Computed values

r2SCAN predicts that Ti$_3$Ta (space group Pmm2, #25) has a colour CIELAB (L*) of 80, a colour CIELAB (a*) of 1, a colour CIELAB (b*) of 3 and a colour CIELAB (C*) of 3. r2SCAN predicts that V$_2$MnRh (space group P4/mmm, #123) has a field gradient Vzz (V) of 0.57 ×10²¹ V/m², a field gradient's asymmetry (V) of 0.00, a quadrupole coupling size (V) of 0.714 MHz, a highest NQR line (V) of 0.153 MHz, a field gradient Vzz (Mn) of 0.59 ×10²¹ V/m² and a field gradient's asymmetry (Mn) of 0.00.